According to GW (G₀W₀@PBEsol), ScGaS3 [P3m1] (at a pressure of 1.5 GPa) has a calculated energy gap of 2.50 eV.

According to WC, MgZn2S3 [P3m1] has an average electron effective mass of 0.18 m0.

According to DFT-PBEsol, TiInO3 [R3c] has an E_form of -2.25 eV per atom.

At the DFT-PBE level, FePt2Ni4 [R-3m] (ε_biax = -1.6% in the (0001) plane) shows a calculated energy gap of 0.00 eV.